First-principles data

compound  symmetry  method  shear modulus [GPa]  Young's modulus [GPa]  lab value
GaAl7O12  R-3  r²SCAN  155  386  -
CaSc8SiS10  P1  r²SCAN  52  126  -
Cr2MnC2  Pnma  r²SCAN  150  368  -
orthorhombic cobalt diselenide  -  r2SCAN+rVV10  55  140  -
TaS2Br2  C2/m  r²SCAN  11  28  -
K2TiS3  C2/c  r2SCAN+rVV10  13  33  -
Y2HfN3  Fddd  r²SCAN  152  365  -
Na3AuO2  Ibam  r²SCAN  32  82  -
HgBeF4  I41/amd  r²SCAN  17  46  -
BaMoF6  P-1  r²SCAN  25  63  -
monoclinic As2Se3  P21/c  r2SCAN+rVV10  14  33  As2Se3 (amorphous): shear modulus 8 GPa, Young's modulus 18.5 GPa
PbGeClF3  P213  r2SCAN+rVV10  13  33  -
Pt2CuSn4  R-3m  r²SCAN  34  93  -
NiMn7O16  P2/m  r²SCAN  104  274  -
BaCaLuSn2Se  Pmmn  r2SCAN+rVV10  29  74  -
Y4C7  P21/c  r²SCAN  66  167  -